LiO (lithium peroxide) (C2/m)
functional: PBEsol
shortest distance from Li to another atom: 1.955 Å